DFT results

[PBEsol on r2SCAN+rVV10 geometries] wurtzite Al0.67Sc0.33N(0001) film sandwiched between two Pt(111) electrodes under short-circuit boundary conditions, 8 cation planes thick, ordered alloy with zigzag chains of the rarer cation, fcc Pt strained to fit the film, abrupt single-domain model, polarized from bottom to top, with one added H atom in the layer of cation plane 7 from the bottom, one per 55 Å², neutral cell (remark: not checked against measurements): uncorrected E_form of the added H (reference H2, 0 K) = 0.11 eV